{"compound": "WSeTe", "space_group": "P-3m1", "system": "C2/m-ordered, unlike-pair fraction 10%", "method": "DFT (LDA)", "remark": "doubtful: it includes the strain energy of another functional's geometry", "total energy minus that of the C2/m configuration in which 65% of pairs are unlike [meV/atom]": 17.80}